DFT results

Calculations on a neutral Ar interstitial in La2SnI2 (space group P-3m1) (35-atom cell, from the pure elements) with HSE06+D3(BJ) (remark: doubtful: it includes the strain energy of another functional's geometry) yield a formation enthalpy of 0.67 eV.
Calculations on tetragonal CuInCr4Se8 (copper indium chromium selenide) (space group I-4m2) with PBEsol+DMFT yield a largest paramagnetic-state d-shell local moment at long times of 3.191 μB and a max. instantaneous d moment of 3.412 μB.
Calculations on neutral interstitial N (N_i) in tetragonal intermetallic RuCo2NiAl4 (space group P4/mmm) (32-atom host supercell) with DFT (PBEsol) yield a mean density of states in a window of roughly ±0.4 eV centred on EF of 0.453 states/eV per atom.
Calculations on tetragonal intermetallic Ti2IrRh5 (space group I4/mmm) with DFT (r2SCAN) yield a mass density of 11.85 g/cc, a mean nearest-neighbour distance of 2.705 Å, a length of lattice vector a of 5.411 Å, a lattice parameter c of 7.679 Å, an average bond length from Ir to its 12 closest atoms of 2.709 Å and an average bond length from Rh to its 12 closest atoms of 2.709 Å.
Calculations on the (110) surface of rock-salt strontium monosulfide (6.3 Å thick film) with hybrid DFT (HSE06) yield a mean nearest-neighbour distance of 2.956 Å, a separation of the film's two opposite outermost atomic planes of 4.186 Å and a minimum nearest-neighbour distance of 2.923 Å.
Calculations on the (100) surface of Cs2PdH4 (space group P42/mnm) (6.1 Å film) with hybrid DFT (HSE06) yield a specific surface energy of 0.15 J m⁻².
Calculations on Cr at the Ta position (Cr_Ta) in thoreaulite (SnTa2O6) (1 out of 8) with r²SCAN+rVV10 yield a total spin moment ms of the cell of 1 μB.
With DFT (LDA), we obtain for hexagonal LiTaO2 (lithium tantalum oxide) (space group P63/mmc) (remark: doubtful: it includes the strain energy of another functional's geometry) an enthalpy of formation of -2.84 eV per atom.